Computed values

Crystal & System & Functional & Remark & Result \\
\hline
a free-standing (112) film of 8 cation layers cut from tetragonal (P42/nmc) ZrO2 & indexed on a 3.6 × 3.6 × 5.2 Å cell, with 5 H2O taken up on each face per 37 Å² cell & r²SCAN on r²SCAN+rVV10 geometries & not checked against measurements; it may have no barrier to the lower form; some molecules are loosely bound and turn easily; sensitive to the arrangement of H; only metastable & magnitude of the vacuum-level step across the film 0.01 eV \\
a free-standing (100) film of 6 cation layers cut from antipolar orthorhombic (Pbca) HfO2 & indexed on a 10.0 × 5.2 × 5.0 Å cell, with 1 × (O replaced by NH) on each face per 26 Å² cell & HSE06 on r²SCAN+rVV10 geometries & not checked against measurements; sensitive to the arrangement of H & magnitude of the vacuum-level step across the film 0.00 eV; ΔIP vs. bare film (bulk VBM reference, mean of both surfaces) -0.87 eV \\